monolayer MgCl2 on monolayer SnS2 in antiparallel AbC BaC stacking, sites labeled bottom to top, uppercase for anions and lowercase for cations, strained to the same lattice parameter by HSE06 on r2SCAN+rVV10 geometries (remark: not checked against measurements) -> calculated band gap Eg 2.45 eV
cubic NiSi2 (nickel silicide) (space group Fm-3m), iridium impurity atoms dissolved, rich limits from the elemental reference phases or the onset of spontaneous vacancy formation, neglecting secondary compound phases by RPBE on r2SCAN geometries (remark: the same calculation in r2SCAN missed its lab check; may not be converged with the cell's size; this route is in doubt) -> equilibrium activation energy Q for diffusion via Si vacancies in the Ni-rich limit, measured from its lowest-energy site 1.40 eV, equilibrium activation energy for diffusion by the Si vacancy mechanism, relative to its most stable site (Si-rich limit) 3.07 eV
cubic C (space group Fd-3m), complex of a H interstitial and substitutional Sn (H_i–Sn_C), charge +1, nearly C3v symmetry, local vibrational mode: the highest of 2, mainly a stretch of C-H by r2SCAN -> v = 0 → 1 transition wavenumber in this mode's one-dimensional anharmonic potential 3082 1/cm, anharmonic wavenumber of the first overtone 5890 1/cm, anharmonic fundamental frequency with H replaced by D 2311 1/cm, hydrogen-to-deuterium ratio of anharmonic vibrational wavenumbers 1.334, relative anharmonic correction to the harmonic frequency -7.3 %
protonolysis reaction AlH(CH3)F(g) + HF(g) → AlHF2(g) + CH4(g) by PBE0-D3(BJ)//ωB97X-D3(BJ) -> H(products) − H(reactants) at 298 K -174.6 kJ/mol
gas-phase transition state leading from MoBr4 and CH3CH2I to the oxidative-addition product Mo(C2H5)Br4I, on the singlet potential energy surface by ωB97X-V (remark: spin-contaminated) -> breaking C–I bond length 2.63 angstrom, bond order (Mayer) of the C–I bond undergoing cleavage 0.36, incipient Mo–C bond distance 2.25 angstrom, Mo–C Mayer bond order (forming bond) 0.70, incipient Mo–I bond distance 2.79 angstrom, Mo–I Mayer bond order (forming bond) 0.94
Al(C2H5)2Cp adsorbed on Al/Ru-terminated RuAl(110) by rev-vdW-DF2 (remark: an adsorbate's ring lies on the surface, and has nearly left its metal) -> intra-adsorbate Al–H bond length 1.97 angstrom
the gas-phase protolysis Ru(C2H5)Cp(CO)2 + PH3 → Ru(PH2)Cp(CO)2 + C2H6 by ωB97X-D3(BJ) -> Ru–C bond distance (reacting bond, first reactant) 2.13 angstrom, MBO of the reacting Ru–C bond in reactant 1 0.91, Hirshfeld atomic charge on ruthenium in reactant 1 0.33 e, length of the hydrogen–phosphorus bond that reacts in the second reactant 1.42 angstrom, MBO(H–P) for the reacting bond in the second reactant 0.98
gaseous GaMe2(OPh), name: dimethyl(phenoxo)gallium by G0W0@ωB97X-D3(BJ)//ωB97X-D3(BJ) (remark: not checked against measurements) -> negative of the energy of occupied level 2 relative to vacuum, counted from the highest, degenerate levels grouped 9.0 eV, negative of the energy of occupied level 3 relative to vacuum, counted from the highest, degenerate levels grouped 10.3 eV, negative of the energy of occupied level 4 relative to vacuum, counted from the highest, degenerate levels grouped 10.5 eV, negative of the energy of occupied level 5 relative to vacuum, counted from the highest, degenerate levels grouped 11.5 eV, negative of the energy of occupied level 6 relative to vacuum, counted from the highest, degenerate levels grouped 12.3 eV, negative of the energy of occupied level 7 relative to vacuum, counted from the highest, degenerate levels grouped 12.8 eV